Calculated properties

With r2SCAN0, we obtain for monoclinic tin hexaselenohypodiphosphate in P2<sub>1</sub>/c a calculated minimum direct band gap of 2.95 eV. In the lab, Sn2P2Se6 (P21/c) shows a band gap of 1.73 eV (single crystal).